Simulation summary

MgBa₂S₂Br₂ (space group No. 139); WC; CBM effective mass: 0.72 m_0
La2SH4 (space group R-3m), on the lattice of Ac2SH4; DSH; calculated energy gap: 3.3 eV